| Crystal | Space group | Theory | Result |
|---|---|---|---|
| tetragonal TaMo2Be2 | P4/mbm | r2SCAN meta-GGA | root-mean-square band velocity at E_F 5.08 10⁵ m/s; intraband plasma frequency for a-axis polarisation 3.09 eV; plasma energy along the b direction 3.09 eV; plasma energy along the c direction 5.59 eV |
| 312 MAX phase Ti3GeC2 | - | r2SCAN meta-GGA | root-mean-square band velocity at E_F 5.10 10⁵ m/s; intraband plasma frequency for a-axis polarisation 4.37 eV; plasma energy along the b direction 4.37 eV; plasma energy along the c direction 4.03 eV |
| rhombohedral Ti4C3Bi | R-3m | r2SCAN meta-GGA | root-mean-square band velocity at E_F 3.99 10⁵ m/s; intraband plasma frequency for a-axis polarisation 4.43 eV; plasma energy along the b direction 4.43 eV; plasma energy along the c direction 1.89 eV |
| trigonal Cu2Ga3 | P-3m1 | r2SCAN meta-GGA | root-mean-square band velocity at E_F 10.21 10⁵ m/s; intraband plasma frequency for a-axis polarisation 8.00 eV; plasma energy along the b direction 8.00 eV; plasma energy along the c direction 7.44 eV |
| CsCl-type ScRu | - | r2SCAN meta-GGA | root-mean-square band velocity at E_F 7.01 10⁵ m/s; intraband plasma frequency for a-axis polarisation 7.64 eV; plasma energy along the b direction 7.64 eV; plasma energy along the c direction 7.64 eV |
| rhombohedral YHfN2 | R-3m | r2SCAN meta-GGA | root-mean-square band velocity at E_F 9.72 10⁵ m/s; intraband plasma frequency for a-axis polarisation 6.13 eV; plasma energy along the b direction 6.13 eV; plasma energy along the c direction 6.84 eV |
| shandite Rh3Tl2S2 | - | r2SCAN meta-GGA | root-mean-square band velocity at E_F 3.24 10⁵ m/s; intraband plasma frequency for a-axis polarisation 2.87 eV; plasma energy along the b direction 2.87 eV; plasma energy along the c direction 3.12 eV |
| tetragonal Ca4Zn2N | I41/amd | r2SCAN meta-GGA | root-mean-square band velocity at E_F 3.69 10⁵ m/s; intraband plasma frequency for a-axis polarisation 3.09 eV; plasma energy along the b direction 3.09 eV; plasma energy along the c direction 1.04 eV |
| Y2C3 | I-43d | r2SCAN meta-GGA | root-mean-square band velocity at E_F 1.93 10⁵ m/s; intraband plasma frequency for a-axis polarisation 1.35 eV; plasma energy along the b direction 1.35 eV; plasma energy along the c direction 1.35 eV |
| orthorhombic Sr3In3Ga2 | Cmcm | r2SCAN meta-GGA | root-mean-square band velocity at E_F 5.45 10⁵ m/s |
| Na3Ag | Pmmn | r2SCAN meta-GGA | root-mean-square band velocity at E_F 8.49 10⁵ m/s; intraband plasma frequency for a-axis polarisation 4.84 eV; plasma energy along the b direction 4.91 eV; plasma energy along the c direction 4.91 eV |
| tetragonal YNb2Al4 | I4/mmm | r2SCAN meta-GGA | root-mean-square band velocity at E_F 4.78 10⁵ m/s; intraband plasma frequency for a-axis polarisation 3.42 eV; plasma energy along the b direction 3.42 eV; plasma energy along the c direction 4.18 eV |
| Nd2MgNi2 | P4/mbm | r2SCAN meta-GGA | root-mean-square band velocity at E_F 3.59 10⁵ m/s |
| orthorhombic Ca3RhC4 | Immm | r2SCAN meta-GGA | root-mean-square band velocity at E_F 3.87 10⁵ m/s; intraband plasma frequency for a-axis polarisation 3.27 eV; plasma energy along the b direction 4.97 eV; plasma energy along the c direction 1.42 eV |
| CrB-type ScSi | Cmcm | r2SCAN meta-GGA | root-mean-square band velocity at E_F 4.84 10⁵ m/s; intraband plasma frequency for a-axis polarisation 2.37 eV; plasma energy along the b direction 2.92 eV; plasma energy along the c direction 5.92 eV |
| trigonal Mg2B | P-3m1 | r2SCAN meta-GGA | root-mean-square band velocity at E_F 8.84 10⁵ m/s; intraband plasma frequency for a-axis polarisation 6.26 eV; plasma energy along the b direction 6.26 eV; plasma energy along the c direction 5.27 eV |
| L10 TiGa | P4/mmm | r2SCAN meta-GGA | root-mean-square band velocity at E_F 4.97 10⁵ m/s; intraband plasma frequency for a-axis polarisation 5.31 eV; plasma energy along the b direction 5.31 eV; plasma energy along the c direction 4.44 eV |
| hexagonal Sc2InS | P63/mmc | r2SCAN meta-GGA | root-mean-square band velocity at E_F 4.20 10⁵ m/s; intraband plasma frequency for a-axis polarisation 3.75 eV; plasma energy along the b direction 3.75 eV; plasma energy along the c direction 2.27 eV |
| trigonal Ti3O | P-31c | r2SCAN meta-GGA | root-mean-square band velocity at E_F 1.43 10⁵ m/s; intraband plasma frequency for a-axis polarisation 1.18 eV; plasma energy along the b direction 1.18 eV; plasma energy along the c direction 2.01 eV |
| cubic HfMo2 | Fd-3m | r2SCAN meta-GGA | root-mean-square band velocity at E_F 6.14 10⁵ m/s; intraband plasma frequency for a-axis polarisation 5.13 eV; plasma energy along the b direction 5.13 eV; plasma energy along the c direction 5.13 eV |
| orthorhombic NiGe | Pnma | r2SCAN meta-GGA | root-mean-square band velocity at E_F 7.02 10⁵ m/s; intraband plasma frequency for a-axis polarisation 5.23 eV; plasma energy along the b direction 5.48 eV; plasma energy along the c direction 4.77 eV |
| hexagonal MoOs3 | P63/mmc | r2SCAN meta-GGA | root-mean-square band velocity at E_F 5.40 10⁵ m/s; intraband plasma frequency for a-axis polarisation 5.25 eV; plasma energy along the b direction 5.25 eV; plasma energy along the c direction 8.27 eV |
| η2-CuAl | - | r2SCAN meta-GGA | root-mean-square band velocity at E_F 11.04 10⁵ m/s; intraband plasma frequency for a-axis polarisation 6.51 eV; plasma energy along the b direction 7.15 eV; plasma energy along the c direction 7.06 eV |
| cubic KLaTiNbO6 | F-43m | r2SCAN meta-GGA | root-mean-square band velocity at E_F 5.11 10⁵ m/s; intraband plasma frequency for a-axis polarisation 3.50 eV; plasma energy along the b direction 3.50 eV; plasma energy along the c direction 3.50 eV |
| Rh3ZnAl2 | P4/mmm | r2SCAN meta-GGA | root-mean-square band velocity at E_F 7.74 10⁵ m/s; intraband plasma frequency for a-axis polarisation 5.30 eV; plasma energy along the b direction 5.30 eV; plasma energy along the c direction 4.30 eV |
| orthorhombic Mo3B | Cmcm | r2SCAN meta-GGA | root-mean-square band velocity at E_F 3.89 10⁵ m/s; intraband plasma frequency for a-axis polarisation 3.85 eV; plasma energy along the b direction 4.20 eV; plasma energy along the c direction 4.87 eV |
| hexagonal Ta2SiC | P63/mmc | r2SCAN meta-GGA | root-mean-square band velocity at E_F 6.27 10⁵ m/s; intraband plasma frequency for a-axis polarisation 4.12 eV; plasma energy along the b direction 4.12 eV; plasma energy along the c direction 5.38 eV |
| monoclinic Li6TlPb3 | P21/m | r2SCAN meta-GGA | root-mean-square band velocity at E_F 6.55 10⁵ m/s; intraband plasma frequency for a-axis polarisation 3.48 eV; plasma energy along the b direction 3.94 eV; plasma energy along the c direction 3.13 eV |
| V3C | C2221 | r2SCAN meta-GGA | root-mean-square band velocity at E_F 2.86 10⁵ m/s; intraband plasma frequency for a-axis polarisation 2.40 eV; plasma energy along the b direction 2.52 eV; plasma energy along the c direction 3.29 eV |
| Ru3Os | P63/mmc | r2SCAN meta-GGA | root-mean-square band velocity at E_F 6.69 10⁵ m/s; intraband plasma frequency for a-axis polarisation 7.63 eV; plasma energy along the b direction 7.63 eV; plasma energy along the c direction 6.60 eV |
| tetragonal TaNiPt2 | I4/mmm | r2SCAN meta-GGA | root-mean-square band velocity at E_F 5.42 10⁵ m/s; intraband plasma frequency for a-axis polarisation 4.39 eV; plasma energy along the b direction 4.39 eV; plasma energy along the c direction 4.91 eV |
| orthorhombic Sc2GaAs | Cmcm | r2SCAN meta-GGA | root-mean-square band velocity at E_F 3.74 10⁵ m/s; intraband plasma frequency for a-axis polarisation 3.45 eV; plasma energy along the b direction 1.50 eV; plasma energy along the c direction 3.14 eV |